Computed values

Formula, System, Functional, Minimum Ga–F Wiberg bond order, Largest Ga–F Wiberg bond order, Minimum gallium–water Wiberg bond index, Largest Ga–O(water) Wiberg bond index
[GaF3(H2O)3](aq), "octahedral, singlet", ωB97M-V/SMD//B3LYP-D4 with no outer waters, 0.50, 0.52, 0.30, 0.33